Calculated properties

When Zn on Al's site near the interface of amorphous Al2O3 on amorphous In3GaZn2O8 (4.8 Å into the amorphous Al2O3 from interface 2, at a site bonded to 5 O) is calculated with HISS (remark: one site in one model; shallow levels aren't counted), the lowest-formation-energy charge state across the whole amorphous In3GaZn2O8 band gap is -1 e.